Q: What does r²SCAN give for orthorhombic GdSn22TaO48 [Cmm2]?
A: The ΔH_f is -1.99 eV per atom.

Task: estimate the r²SCAN result for Th2Te3F2 [R3m].
Answer: shear modulus 15 GPa and modulus of elasticity 39 GPa

Task: estimate the DD-r2SCANH with spin-orbit coupling result for ZnTiTeO6 [P312].
Answer: calculated VBM–CBM gap 4.57 eV

Q: What does r²SCAN give for trigonal ScZr2N [P-3m1]?
A: The mass density is 5.56 g/cm^3, the energy relative to competing phases is 52 meV per atom, the cohesive energy is 6.09 eV per atom and the N(E_F) is 0.41 per eV per atom.

Task: estimate the r²SCAN result for cubic Sr3LaTi4O12(1 1 0) [Im-3].
Answer: γ_surf 1.39 J m⁻²

Task: estimate the r²SCAN result for triclinic MoB2O6 [P-1].
Answer: cell volume per atom 13.9 Å^3/atom

Q: What does r²SCAN give for tetragonal Pd4Al [I4/m]?
A: The ΔH_f is -0.51 eV per atom.

Q: What does r2SCAN+rVV10 give for tetragonal ordered Cs0.75K0.25Au [P4/mmm]?
A: The compression modulus is 18 GPa.